Simulation summary

MACE-MPA-0 (machine-learned potential) predicts that a neutral O vacancy (VO) in Zr3AlO (space group #63) (30-atom cell, from the pure elements) has a defect formation enthalpy ΔHf of 5.7 eV. HSE06+D3(BJ) gives Pb substituting for W in 2H-WS2 (space group P63/mmc) (1 in 8) (remark: doubtful: it includes the strain energy of another functional's geometry) a substitution energy of 7.6 eV. r²SCAN+D3(BJ) gives a 2D slab of ZrSn3S7Se (space group #6) (1 layer) an ionization potential (IP) of 6.5 eV. HSE06 predicts that Mg4Se3O (space group #221) has an onset energy of strong light absorption (abs. coeff. 10/μm) of 4.309 eV, a spectral reflectance at 589 nm of 16.38 %, a n at 589 nm of 2.360, an extinction coefficient at 589 nm of 0.000, a n at 193 nm of 3.437 and an extinction coefficient at 193 nm of 1.367. PBEsol predicts that a neutral Mo vacancy (VMo) (next to 1 Mo and 7 Nb) in Nb4Mo5 (space group #164) (36-atom cell, Nb-rich) has a defect formation enthalpy ΔHf of 3.0 eV. r2SCAN predicts that the (001) surface of Mn3P (space group Cmcm) (3.4 Å film) (remark: not the ground state) has a near-Fermi-level density of states (DOS, window half-width ≈ 0.2 eV) of 0.485 states/eV per atom, a spin polarization ratio near the Fermi energy of -2.56 % and a largest on-site spin moment of 3.922 Bohr magnetons. MACE-MPA-0 (machine-learned potential) gives the (010) facet of InPd4Sb3 (space group #44) (16.8 Å film) a specific surface energy of 0.9 J m⁻². r2SCAN predicts that the (100) facet of UNCl (space group #129) (3.8 Å film) has a largest on-site spin moment of 1.990 Bohr magnetons. r2SCAN gives a Pb-for-In substitution (PbIn) in Ti4AuInC2 (space group #187) (1 in 4) a near-Fermi-level density of states (DOS, window half-width ≈ 0.4 eV) of 0.556 states/eV per atom. HSE06 predicts that a neutral S vacancy (VS) in Y2SSeH2 (space group #164) (24-atom cell) (remark: doubtful) has a calculated widest band gap in the vicinity of the Fermi level of 1.238 eV. LAK gives Ni substituting for Co in Ti2MnRh2CoAl2 (space group P-4m2) (1 in 4) (remark: doubtful: the average over energy may be far from the value at the Fermi level itself, and can even change the other way) a near-Fermi-level density of states (DOS, window half-width ≈ 0.4 eV) of 0.327 states/eV per atom. PBEsol+D3(BJ) predicts that an Ag-for-Mg substitution (AgMg) in MgBeSn2As4 (space group #82) (1 in 4) (remark: doubtful: it includes the strain energy of another functional's geometry) has a substitution energy of 1.7 eV.